Calculated properties

Q: What does DFT (r2SCAN) give for tetragonal WFe₃ (P4/mmm)?
A: The mean density of states in a window of roughly ±0.2 eV centred on E_F is 0.558 states/eV per atom, the mean carrier speed at the Fermi energy is 4.040 10⁵ m/s, the spin polarization around the Fermi energy is 16.32 % and the maximum local spin moment is 2.723 μB.

Q: What does r2SCAN+SOC give for hexagonal Ti₄InSnC₂ (P-6m2)?
A: The mean density of states in a window of roughly ±0.2 eV centred on E_F is 0.359 states/eV per atom.

Q: What does vdW-DF give for tetragonal Ta₂Se (P4/nmm)?
A: The mean density of states in a window of roughly ±0.2 eV centred on E_F is 0.599 states/eV per atom.

Task: estimate the WC result for TiB2 (P6/mmm) (on the lattice of CrB2).
Answer: mean density of states in a window of roughly ±0.2 eV centred on E_F 0.115 states/eV per atom